At the HSE06@PBE level, the (010) facet of NaLiY2Se4 (C2/m) (10.1 Å film) shows an electron affinity χ of 2.74 eV. At the DFT (PBEsol) level, the (110) facet of CoNbO4 (C2/m) (3.6 Å film) shows an electron affinity χ of 5.47 eV. According to rev-vdW-DF2, the (010) facet of BaAg2TiS4 (I222) (10.5 Å film) has an electron affinity χ of 4.82 eV. According to DFT (PBE), the (11-20) facet of ordered CdSe0.5Te0.5 (P3m1) (6.8 Å film) has an electron affinity χ of 3.95 eV. At the DFT (PBEsol) level, the (10-10) facet of Ga5AlN6 (P31m) (14.3 Å film) shows an electron affinity χ of 3.91 eV. At the DFT (PBEsol) level, the (001) facet of ordered Hf0.5Ti0.5O2 (P21) (5.1 Å film) shows an electron affinity χ of 1.92 eV. At the DFT (PBEsol) level, the (010) surface of SnGe4Te5 (Cm) (8.4 Å film) shows an electron affinity χ of 4.09 eV. At the DFT (PBE) level, the (001) surface of open-framework Si (Si24) (Cmcm) (19.0 Å film, hydrogen-capped) shows an electron affinity χ of 3.86 eV. At the DFT (r2SCAN) level, the (11-20) facet of ScP (P63/mmc) (7.4 Å film) shows an electron affinity χ of 4.18 eV. According to HSE06+D3(BJ), the (11-20) facet of Ga2SiTe (P3m1) (8.3 Å film) has an electron affinity χ of 3.78 eV. At the DFT (PBEsol) level, a (11-20)-oriented slab of ordered Cd0.5Zn0.5O (about 8 Å thick (on the ordered crystal's own axes), with Mg for the outermost Cd) shows an electron affinity χ of 4.49 eV. At the revPBE level, the (110) facet of zinc-blende GaAs (4.0 Å film) shows an electron affinity χ of 3.53 eV. As measured, it has an electron affinity of 4.07 eV (single crystal, (110) face, photoelectric threshold minus gap). At the PW91 level, the (010) facet of YScInN3 (Imm2) (9.5 Å film) shows an electron affinity χ of 2.49 eV. According to DFT (PBEsol), the (110) surface of CsTlClI (P4mm) (10.2 Å film) has an electron affinity χ of 2.15 eV. At the r2SCAN+D3(BJ) level, the (001) facet of orthorhombic CdSnO3 (5.6 Å film) shows an electron affinity χ of 5.23 eV. At the revPBE+D3(BJ) level, a sheet of InS (P63/mmc) (1 layer) shows an electron affinity χ of 4.41 eV.